{"formula": "Hg1 S2 Zr1", "sg": "#166", "xc": "r²SCAN", "hole mass (harmonic mean over directions) [m_e]": 0.942}